1. loss of H⁻ from GeH2(NH3) on gas-phase electron attachment to leave neutral GeH(NH3): r2SCAN-D4//ωB97X-D3(BJ) (remark: not checked against measurements) 0 K thermochemical threshold energy 2.25 eV
2. loss of I⁻ from HfI3 on gas-phase electron attachment to leave neutral HfI2: B2GP-PLYP-D3(BJ)//ωB97X-D3(BJ) (remark: not checked against measurements) 0 K thermochemical threshold energy 0.90 eV
3. gas-phase dissociative ionization e⁻ + SiEtF2 → SiEtF + F⁺ + 2 e⁻: r2SCAN-D4//ωB97X-D3(BJ) (remark: not checked against measurements) 0 K thermochemical threshold energy 23.01 eV
4. gas-phase dissociative electron attachment e⁻ + SnCl2(OMe) → SnCl(OMe) + Cl⁻: PBE0-D3(BJ)//ωB97X-D3(BJ) (remark: not checked against measurements) 0 K thermochemical threshold energy -1.65 eV
5. dissociative electron ionisation of an isolated VO2Br molecule giving neutral VO2, Br⁺ and 2 outgoing electrons: ωB97M-V//ωB97X-D3(BJ) (remark: not checked against measurements; unsure, as CCSD(T) disagrees) 0 K thermochemical threshold energy 15.10 eV
6. gas-phase DEA channel C2F3Cl + e⁻ → CFCl⁻ + CF2, parent molecule: chlorotrifluoroethylene: ωB97M-V//ωB97X-D3(BJ) (remark: not checked against measurements) 0 K thermochemical threshold energy 2.44 eV
7. gas-phase ion-pair formation e⁻ + SiEt3 → SiEt2⁻ + C2H5⁺ + e⁻: B2GP-PLYP-D3(BJ)//ωB97X-D3(BJ) (remark: not checked against measurements) 0 K thermochemical threshold energy 10.09 eV
8. gas-phase dissociative ionization e⁻ + ZnEt(iBu) → Zn(iBu) + C2H5⁺ + 2 e⁻: r2SCAN-D4//ωB97X-D3(BJ) (remark: not checked against measurements) 0 K thermochemical threshold energy 10.87 eV
9. gas-phase dissociative electron attachment e⁻ + GeMe3(OSiMe3) → GeMe3 + OSiMe3⁻: ωB97M-V//ωB97X-D3(BJ) (remark: not checked against measurements) 0 K thermochemical threshold energy 1.88 eV
10. gas-phase dissociative electron attachment e⁻ + PH2Me → PHMe⁻ + H: r2SCAN-D4//ωB97X-D3(BJ) (remark: not checked against measurements) 0 K thermochemical threshold energy 2.54 eV
11. the gas-phase dissociative electron attachment e⁻ + AlHEt → AlEt + H⁻: CCSD(T)//ωB97X-D3(BJ) (remark: not checked against measurements) 0 K thermochemical threshold energy 1.25 eV
12. reaction Ge(OAc)2(g) + e⁻ → Ge(OAc)⁺(g) + OAc⁻(g) + e⁻: ωB97M-V//ωB97X-D3(BJ) (remark: not checked against measurements) 0 K thermochemical threshold energy 7.71 eV